L12 VPd3 by hybrid DFT (HSE06) (remark: doubtful) → stiffness matrix element C11 103.3 GPa, stiffness matrix element C12 126.1 GPa, stiffness matrix element C44 84.69 GPa
cubic K2PdH6 [Fm-3m, #225] by DFT (r2SCAN) (remark: without LO-TO splitting) → highest phonon wavenumber at q = 0 (without LO–TO splitting) 1976 cm⁻¹
monoclinic Hf3S4Te2 [C2/m, #12] by HSE06+D3(BJ) → calculated E_g 0.00 eV
tetragonal HfSnO4 [I-4m2, #119] by LMBJ → calculated E_g 5.25 eV
LiLuAg2P2 [P-3m1] by DFT (r2SCAN) → calculated E_g 0.29 eV
tetragonal CoAg2Cu [P4/mmm, #123] by SCAN (remark: doubtful: it includes the strain energy of another functional's geometry) → ΔH_f 0.26 eV/atom
orthorhombic Sc2S3 [Fddd, #70] by PET-MAD-S 1.6 (machine-learned potential) → ΔH_f -2.24 eV/atom [expt.: formation enthalpy -1171.5 kJ/mol, or -2.4284 eV/atom (298 K)]
tetragonal Mg2GeSn [I4/mmm, #139] by optB86b-vdW → (ρλ)_c 10.29 10⁻¹⁶ Ω m²